Calculated properties

wurtzite GaN (P63mc), As on N's site next to interstitial Ga, charge +3, atom: N with 5 Ga at 1.98 to 2.11 Å, 2.0 Å from the defect by DFT (r2SCAN) => ground-state Bader charge of N -1.63 e, change in N Bader charge relative to the perfect crystal -0.02 e
β-Si3N4(0001) with 6.0 NH2 and 6.0 NH per nm², N atom (in C6H16HfN2; bonded to 2 C and Hf; one of 2 alike) of the adsorbed product of the step N-H* + N-Hf(NEtMe)3* → (N)2Hf(NEtMe)2* + HNEtMe (earlier: Hf(NEtMe)4 binds at N-H and loses NEtMe as HNEtMe), coverage 0.67 per nm² by r2SCAN on r2SCAN+rVV10 geometries (remark: the product may have lower forms) => ground-state Bader charge of N -1.29 e, Bader atomic charge q(N) in the core-hole final state, hole charge counted -1.20 e, gain in QTAIM electron population of the adsorbate due to the core hole (exaggerates the charge transfer) 0.19, highest minus lowest initial-state N 1s core-level shift (CLS) among like atoms 0.19 eV
amorphous SiO2 with 4.1 OH per nm², N atom (in C6H14NSi; bonded to 2 C and Si; accepting an H bond from O) of the adsorbed product of the step O-H* + SiMe3(NC4H8) → O-SiMe2(NC4H8)* + CH4, coverage 0.69 per nm² by r2SCAN on r2SCAN+rVV10 geometries (remark: one small patch, and a learned potential made the glass; the surface is metastable, as it has a lower form; the product may have lower forms) => ground-state Bader charge of N -1.46 e, Bader atomic charge q(N) in the core-hole final state, hole charge counted -1.30 e, gain in QTAIM electron population of the adsorbate due to the core hole (exaggerates the charge transfer) 0.14
AlN(0001) with three NH2 and one NH3 per four outermost Al atoms, one on each, surface N atom (bonded to 2 H and N; accepting 2 H bonds from N; 1.1 Å above the adsorbate-free surface's top heavy atom) beside reacted XeF2 (split into Xe (with no bond to the surface), F (with no bond to the surface) and F (on Al)), at a coverage of 1.00/nm² by r2SCAN on r2SCAN+rVV10 geometries (remark: the slab has an unscreened polarization field; other products may be lower) => ground-state Bader charge of N -0.81 e, Bader atomic charge q(N) in the core-hole final state, hole charge counted -0.96 e
clean (100) surface of TiN, surface N atom (bonded to 5 Ti, and to Ru of the adsorbate; 0.1 Å below the adsorbate-free surface's top heavy atom) beside intact adsorbed RuO4, at a coverage of 0.86/nm² by r2SCAN on r2SCAN+rVV10 geometries (remark: partly dissociated, with a bond stretched by over 18%) => ground-state Bader charge of N -1.57 e, Bader atomic charge q(N) in the core-hole final state, hole charge counted -1.37 e
hydroxylated monoclinic HfO2(-111), with 2.3 terminal OH and 2.3 bridging OH per nm², N atom (bonded to 2 C and Zr; accepting an H bond from O; one of 2 alike) of intact adsorbed ZrCp(NMe2)3, coverage 0.76 per nm² by r2SCAN on r2SCAN+rVV10 geometries => ground-state Bader charge of N -1.28 e, Bader atomic charge q(N) in the core-hole final state, hole charge counted -1.21 e, gain in QTAIM electron population of the adsorbate due to the core hole (exaggerates the charge transfer) 0.12, highest minus lowest initial-state N 1s core-level shift (CLS) among like atoms 0.15 eV
a-Al2O3 (7.2 OH/nm²), N atom (bonded to N and C, and to Al of the surface) of intact adsorbed benzotriazole, at a coverage of 0.90/nm² by r2SCAN on r2SCAN+rVV10 geometries (remark: one small patch, and a learned potential made the glass; the surface is metastable, as it has a lower form) => ground-state Bader charge of N -0.81 e, Bader atomic charge q(N) in the core-hole final state, hole charge counted -0.85 e, gain in QTAIM electron population of the adsorbate due to the core hole (exaggerates the charge transfer) 0.14